Ti5Ir in P4/mmm, tetragonal / r²SCAN / density of states within about 0.2 eV of the Fermi level 1.126 states/eV per atom
ullmannite-type IrBiSe, uniaxial [111] strain of +1.6%, laterally clamped / HSE06 / computed smallest direct gap 1.608 eV / energy relative to the unstrained cell 3.562 meV/atom / uniaxial stress, positive in tension 3.525 GPa
Ce2Ru2Al2C in C2/m, monoclinic / r²SCAN+SOC / net magnetic moment 0.22 μB/atom
ilmenite-type NiTiO3, at 8 gigapascals / HLE17 (remark: doubtful) / mean electron effective mass 2.78 m_e
TaV2Mo2Si10 in I4/mmm, tetragonal / MACE-MPA-0 (machine-learned potential) / formation energy -0.47 eV/atom
CaLaRh4Ge4 in P4/mmm / PBEsol / density of states within about 0.2 eV of the Fermi level 0.446 states/eV per atom / shear modulus (Hill average) 66.15 GPa / Young's modulus (Hill average) 168.6 GPa / elastic constant C11 208.7 GPa / elastic constant C12 96.00 GPa / elastic constant C13 84.03 GPa
C8H6N2O2S4 in P-1, triclinic / r²SCAN+D3(BJ) / hole mass (harmonic mean over directions) 0.822 m_e
Ti2Ni3Si4 in P-3m1, trigonal / PBEsol / volume 13.9 Å³/atom
Ga4Al3NAs6 in R3m / MACE-MPA-0 (machine-learned potential) / volume 21.7 Å³/atom
beta-Cr2N in P-31m, trigonal / HISS / computed band gap 0.00 eV; vs experimental value: band gap 0 eV (metallic, no gap)
MnRhNiAl in Pmmm, orthorhombic / PBEsol / formation energy -0.47 eV/atom
Nb5Ag2 in I4/mmm, tetragonal, biaxially strained by +1.2% in the (110) plane / PBEsol / volume 17.5 Å³/atom
Pb3CdTe4 in Amm2 / HSE06 / computed smallest direct gap 1.183 eV / hole mass (harmonic mean over directions) 0.164 m_e
MgIn2SiN4 in I-42m / r²SCAN / elastic constant C33 200.5 GPa / elastic constant C44 117.0 GPa / Poisson's ratio (Hill average) 0.291 / longitudinal speed of sound in a polycrystal 6.989 km/s / transverse speed of sound in a polycrystal 3.797 km/s / elastic Debye temperature 537.1 K
Y2NiAl4Ge2 in I4/mmm, -1.2% biaxial strain in the (110) plane / PBEsol (remark: doubtful) / density of states within about 0.2 eV of the Fermi level 0.344 states/eV per atom
marcasite-type RhN2, uniaxial [010] strain of +1.6%, laterally clamped / PET-OMat-S (machine-learned potential) / energy relative to the unstrained cell 4.340 meV/atom / uniaxial stress, positive in tension 8.893 GPa
TaNb2Mo8 in C2/m, monoclinic, biaxially strained by +1% in the (001) plane / HSE06 / density of states within about 0.4 eV of the Fermi level 0.408 states/eV per atom / energy relative to the unstrained cell 3.464 meV/atom / mean in-plane stress, positive in tension 3.545 GPa
Ag2ZnAl2S5 in Cm, monoclinic / r²SCAN / hole mass (harmonic mean over directions) 0.884 m_e
CoNiAs in P4/nmm, tetragonal / HSE06 / density of states within about 0.2 eV of the Fermi level 0.190 states/eV per atom
Hf3Ta2C3N2 in I4/mmm, tetragonal / SevenNet-0 (machine-learned potential) / formation energy -1.20 eV/atom
TlCdCrBr6 in P312, trigonal / CAM-B3LYP / largest spin moment on one atom 2.992 μB
B1 NpS, biaxially strained by +1.6% in the (001) plane / HSE06 (remark: doubtful: the cells may be in different spin or electronic states, so their differences needn't come from the stated change) / density of states within about 0.2 eV of the Fermi level 0.894 states/eV per atom / spin polarisation near the Fermi level 65.89 % / largest spin moment on one atom 3.779 μB / energy relative to the unstrained cell -35.68 meV/atom / mean in-plane stress, positive in tension 2.350 GPa; vs experimental value: unstrained NpS (NaCl type, Fm-3m): ordered moment 0.9 μB (for Np)
Pt6Te5S in R32, rhombohedral / LDA / density of states within about 0.4 eV of the Fermi level 0.540 states/eV per atom
Ti3S4Se2 in P3m1 / r²SCAN+D3(BJ) / formation energy -1.31 eV/atom